Calculated properties

greenockite (CdS), (112̄0) slab, 4.2 Å film
functional: PBE
calculated E_gap: 2.31 eV
measured: bulk CdS (hexagonal, P63mc): band gap 2.42 eV

PdNiGeSi in P21/m, (001) surface, 6.0 Å film
functional: PBEsol
near-Fermi-level density of states (DOS, window half-width ≈ 0.2 eV): 0.530 states/eV per atom

BiYNa in I4/mmm, no. 139, (100) slab, 9.0 Å film
functional: PBE
average nearest-neighbour interatomic distance: 3.174 Å
separation of the film's two opposite outermost atomic planes: 8.401 Å
smallest interatomic separation: 2.999 Å

Ga₂Ca, (101̄0)-oriented film, about 8 Å thick, with Al for the outermost Ga
functional: PBEsol+D3(BJ)
vacuum work function: 4.46 eV